Formula, Symmetry, Case, Method, Bader charge of Au [e], Magnetic moment of Au [μB], Relaxation volume [Å³], Shortest Au-W distance [Å], Shortest Au-C distance [Å]
WC, "P-6m2, hexagonal", Au substituting for C, DFT-r2SCAN, -0.76, 0, 17.2, 2.41, 2.85